{"formula": "wurtzite cadmium selenide", "case": "Se-site C", "xc": "r2SCAN+rVV10", "remark": "this charge state isn't settled", "shortest C–Se separation, defect charge +2 [Å]": 1.83, "distance of the C atom from the lattice site, charge +2 [Å]": 2.51}